crystal, space group, method, bulk modulus K [GPa]
Ca2Co3Ag, "R-3m, No. 166", PBEsol, 92
Mg3CdO4, C2/m, PET-MAD-S 1.6 (machine-learned potential), 148